Mg diffusion in the Σ9 symmetric tilt grain boundary of fcc Cu with (221) boundary plane and [1-10] tilt axis / GGA-PBEsol (remark: the same calculation in r2SCAN missed its lab check) / migration energy of the Mg–vacancy pair on Cu sites along [1-10]: 0.84 eV / migration energy of the Mg–vacancy pair on Cu sites along [11-4]: 1.34 eV